Calculated properties

W at the coincidence interface of Rh(111) with β-Si3N4(0001), one solute atom per 1.56 nm², matched at 25:3 surface cells, rotated by 30°, Si3N4 strained by 2% and 2% by r2SCAN (remark: not checked against measurements; an idealized interface, with no sites tried inside the Si3N4) -> segregation energy from a substitutional site in bulk Rh (negative if bound) (most stable site) -0.24 eV
F-doped Σ11 (113)[1-10] symmetric tilt grain boundary in fcc Rh, most stable interstitial site, one solute atom per 0.84 nm² by r2SCAN (remark: this method missed its lab check) -> segregation energy from a substitutional site in bulk Rh (negative if bound) 0.40 eV